First-principles data

Task: estimate the r2SCAN+rVV10 result for dimerized Si0.5Ge0.5(100) (2×1) with one H at each end of every dimer, after O adsorption at an areal density of 1.6 atoms per nm² (1.23 nm² surface cell) (remark: a rebuilt layer, which a real surface needn't reach; from a provisional projection; one random arrangement of the alloy).
Answer: mean O-Si ICOHP for added O bonded to 2 Si -8.32 eV and mean BO(O–Si) by ICOBI, added O bonded to 2 Si 0.76